DFT results

crystal, symmetry, case, method, remark, result
diffusion of the pair of substitutional Cu and a vacancy on Si sites along the (211) twin boundary in C11b WSi2, -, -, RPBE, not checked against measurements, migration energy along [1-20] 1.49 eV; migration energy along [21-5] 1.56 eV
hexagonal TaB2, P6/mmm, "titanium diffusion by exchange with a vacancy, Ta-site substitutional–vacancy pair, vacancy also on the Ta site", RPBE on r2SCAN geometries, not checked against measurements; activation energies built on it missed their lab check, "Em in the (001) plane 6.05 eV; upper bound on the migration barrier for three-dimensional diffusion 8.02 eV; maximum saddle-point energy of the dopant-moving jumps, with the lowest dopant–vacancy pair as zero 4.97 eV"
tetragonal NbAl3, I4/mmm, "magnesium diffusion by exchange with a vacancy, Al-site substitutional–vacancy pair, vacancy also on the Al site", PBEsol on r2SCAN geometries, not checked against measurements; activation energies built on it missed their lab check, "Em in the (001) plane 0.96 eV; upper bound on the migration barrier for three-dimensional diffusion 1.40 eV; maximum saddle-point energy of the dopant-moving jumps, with the lowest dopant–vacancy pair as zero 0.76 eV"
WN, Pm-3m, Hf migration by the interstitial mechanism, RPBE on r2SCAN geometries, not checked against measurements; a lower path may be missing, "migration energy for three-dimensional diffusion 6.04 eV; solution energy at the highest saddle point, relative to bulk Hf 5.03 eV"
diffusion of the O self-interstitial along the Σ13 (510)[001] symmetric tilt grain boundary in rock-salt MgO, -, charge state q = 0, r2SCAN, this method missed its lab check; not relaxed in its magnetic state; a lower path may exist, "migration energy along [001] 1.50 eV; lowest activation energy for migration along the boundary minus that in the bulk 0.32 eV; migration barrier in the easiest direction minus the bulk's, plus the segregation energy -1.91 eV"
cubic ZrC, Fm-3m, "osmium diffusion by exchange with a vacancy, C-site substitutional–vacancy pair, vacancy also on the C site", RPBE on r2SCAN geometries, not checked against measurements; activation energies built on it missed their lab check, "migration energy for three-dimensional diffusion 1.96 eV; maximum saddle-point energy of the dopant-moving jumps, with the lowest dopant–vacancy pair as zero 1.96 eV"
substitutional S–V_Al pair diffusion along the Σ3 (111)[1-10] symmetric tilt grain boundary in CsCl-type NiAl, -, -, r2SCAN, "not checked against measurements; the defect's lowest form includes an antisite, and might come apart; a path might leave an antisite behind; may depend on the cell's width; a lower path may exist", "migration energy along [1-10] 1.62 eV; migration energy along [11-2] 1.62 eV; lowest activation energy for migration along the boundary minus that in the bulk -0.70 eV; migration barrier in the easiest direction minus the bulk's, plus the segregation energy -1.31 eV"
Ta2C, P-3m1, Ga migration by the interstitial mechanism, RPBE on r2SCAN geometries, not checked against measurements, "Em in the (001) plane 3.35 eV; upper bound on the migration barrier for three-dimensional diffusion 3.69 eV; solution energy at the highest saddle point, relative to bulk Ga 8.24 eV"
diffusion of the pair of substitutional Si and a vacancy on Rh sites along the Σ5 (310)[001] symmetric tilt grain boundary in CsCl-type RhAl, -, -, PBEsol, not checked against measurements; a path might leave an antisite behind, "migration energy along [1-30] 4.75 eV; lowest activation energy for migration along the boundary minus that in the bulk -1.96 eV; migration barrier in the easiest direction minus the bulk's, plus the segregation energy -4.43 eV"
TaN, P-6m2, "In migration by the vacancy mechanism, on N's site, paired with a vacancy of N", PBEsol on r2SCAN geometries, not checked against measurements; a structure wasn't relaxed in its final electronic state; activation energies built on it missed their lab check, "Em in the (001) plane 3.86 eV; upper bound on the migration barrier for three-dimensional diffusion 4.77 eV; maximum saddle-point energy of the dopant-moving jumps, with the lowest dopant–vacancy pair as zero 2.45 eV"
hexagonal Ti5Si3, P63/mcm, interstitial beryllium diffusion, RPBE on r2SCAN geometries, not checked against measurements, "migration energy along [001] 1.39 eV; migration energy for three-dimensional diffusion 2.43 eV; solution energy at the highest saddle point, relative to bulk Be 2.14 eV"